Within r2SCAN ΔSCF on r2SCAN+rVV10 geometries, a surface Ru atom (bonded to H, 6 Al and 4 Ru, and to C of the adsorbate; 0.1 Å above the adsorbate-free surface's top heavy atom; one of 2 alike) beside reacted InMe3 (split into CH3In (on Al and Ru) and 2 × CH3 (on Al and Ru)) on bare RuAl(110) surface (surface concentration Γ = 1.00 nm⁻²) (remark: its lab check passed, but had no case like this; its calibration, in a metal, may not carry over; other products may be lower) is found to have a binding energy of the Ru 3d5/2 photoemission line (zero at the Fermi level, calibrated using one measured line) of 278.78 eV.
Within r2SCAN-D4//ωB97X-D3(BJ), gaseous Al(NMe2)2 (name: bis(dimethylamido)aluminium) (remark: not checked against measurements) is found to have a vertical ionization energy of 7.17 eV, an adiabatic ionization energy of 6.43 eV, a VEA of 0.63 eV, an adiabatic electron affinity (EA_a) of 1.04 eV and a vertical detachment energy (VDE) of the anion of 1.33 eV.
A Zn atom (bonded to 4 O at 1.95 to 2.06 Å) in amorphous InGaZnO4 quenched at 3 K/ps (defect-free, melt-quenched sample 7) was studied in HSE06 on r2SCAN geometries (remark: such values missed their lab check; a learned potential made the glass), where its ⁶⁷Zn NMR quadrupolar coupling parameter C_Q equals 28.8 MHz.
Within BEEF-vdW on rev-vdW-DF2 geometries, an ordered monolayer of the amine C6H7N (R-NH2 → RNH2*, R = phenyl) on adsorbate-free Mo(110) surface (remark: this kind of calculation missed its lab check) is found to have a coverage Γ of lowest E per molecule (tested at 3.58, 4.09 and 4.77) of 4.77 molecules/nm².
Within rev-vdW-DF2, SiCl(CH3)2(a) → Si(CH3)2(a) + Cl(a) on the Co(0001) facet (remark: this method missed its lab check) is found to have an energy barrier for the surface reaction from the adsorbed initial state of 0.02 eV.
t-ZrO2:Lu (P42/nmc) with 12.5% Lu on the cation sublattice and 3.12% charge-compensating V_O on the O sublattice (σ = 0, single SQS configuration, Zr28Lu4O62) was studied in DFT-LDA (remark: the same calculation in r2SCAN+rVV10 missed its lab check), where its relative energy (polar Pca2_1 phase = 0) equals -51.7 meV per formula unit.
Within one-shot HSE06 on r2SCAN+rVV10 orbitals and geometries, a free-standing (101) film of 2 cation layers cut from rutile (P42/mnm) TiO2 (bare) (remark: not checked against measurements; one-shot gaps come out too wide in this compound; the k-mesh can miss a band edge) is found to have a mean of the top- and bottom-surface EAs of 3.51 eV and a calculated E_gap (counting any surface states) of 4.44 eV.
Within r2SCAN meta-GGA, an O atom (neighbours In at 2.16 Å (which has 5 O), In at 2.19 Å (5 O), In at 2.19 Å (3 O), In at 2.29 Å (5 O); 3.61 Å from the defect) at an O vacancy holding one H (charge 0; as H on metal; the missing O was bonded to 3 In; nearest metals In at 2.1 Å, In at 2.5 Å, In at 2.5 Å, In at 3.3 Å and In at 3.6 Å) in non-crystalline In2O3 (remark: a learned potential made the glass; it may ionize in a larger cell; this form is never the stable one in HSE06) is found to have an atomic s spin population ρs in the PAW sphere of 0.006 electrons and a p component of the local spin magnetization in the PAW sphere of 0.041 electrons.
the gas-phase ion-pair formation e⁻ + SFCl → SF⁺ + Cl⁻ + e⁻ was studied in B2GP-PLYP-D3(BJ)//ωB97X-D3(BJ) (remark: not checked against measurements), where its thermochemical threshold at 0 K equals 9.22 eV.
Within r2SCAN+rVV10, the reaction SiH3Cl(g) → SiH3* + Cl* (dissociative adsorption) at the two atoms of one dimer (bare Ge and bare Ge) on Ge(001)-(2×1):H surface, apart from the reacting sites (slab model with a 2.56 nm² lateral cell) (remark: this method missed its lab check on barriers) is found to have an Ea from the adsorbed state of 0.36 eV, an ETS relative to separated reactants of -0.03 eV, a reverse barrier height Eb,rev of 1.59 eV and an overall activation energy, largest rise from any state to a later one of 0.36 eV.
Within ωB97X-D3(BJ), gaseous IrCl(CO)2⁺ (doublet, cation of: dicarbonylchloroiridium) is found to have an Ir Hirshfeld charge of 0.48 e, a Cl Hirshfeld charge of 0.02 e, a minimum Hirshfeld charge on a single CO ligand of 0.24 e, a most positive stockholder (Hirshfeld) charge on a single carbon monoxide ligand of 0.25 e, a Hirshfeld atomic spin population of iridium of 0.77 and a Hirshfeld atomic spin population of chlorine of 0.19.
Within rev-vdW-DF2, Mo(NH2)Cp2 adsorbed on Mo/N-terminated β-Mo2N(001) (remark: this method missed its lab check) is found to have an E_form using solid Mo and CH4, NH3 and H2 gases as references of 8.13 eV.